Simulation summary

- tetragonal AsNbO5 (P4/n), carriers: holes: HSE06 with spin-orbit coupling where it matters, at 300 K valence-band DOS effective mass m_d* from HSE06 8.41 m₀
- monoclinic Lu6STe2 (P2_1/c), (100) slab: r2SCAN E_vac − E_F 3.15 eV
- monoclinic Bi6MoO12 (P2_1): r²SCANh (remark: without LO-TO splitting) highest phonon wavenumber at q = 0 (without LO–TO splitting) 923 1/cm
- monoclinic CoMnO12V4 (C2/m), temperature: 300: Boltzmann equation in PET-OMat, on a structure that the potential relaxed and DFT didn't average phonon broadening relative to mode frequency at 300 K from the BTE with a machine-learning force field 10.81 %
- trigonal yttrium oxysulphide: an optimally tuned hybrid with spin-orbit coupling calculated band gap 4.92 eV [lab value: band gap = 4.7 eV]
- MgCN2 (R-3m): r²SCAN+rVV10 V/N 10.8 Å³/atom
- ZnAl2S4 (Fd-3m), (100) surface: r2SCAN surface energy σ 0.65 J m-2
- triclinic AsSSi (P-1): r²SCAN+rVV10 calculated density 3.22 g/cm3, E_hull (compound itself excluded from the hull) 67 meV/atom, atomisation energy per atom 4.01 eV/atom
- Sr4Cu2O7 (P21/c): r2SCAN shear modulus G 61 GPa, E 153 GPa
- Bi2TeS2 (R3m), gap: HSE06, wavelength: 589, thickness: 500: an independent-particle absorption spectrum with spin-orbit coupling (r²SCAN, with HSE06's shift) calculated absorption onset relative to the band gap with spin–orbit coupling 0.07 eV, n(589 nm) with SOC 5.00, Δn (589 nm, with SOC) 0.017
- α-zinc diphosphide: r²SCAN+rVV10 net spin moment 0.00 Bohr magnetons per atom
- orthorhombic B2La3N4 (Immm): r²SCAN with the coupling to phonons electronic heat capacity coefficient γ_el (r2SCAN functional) 2.97 mJ/(mol K²)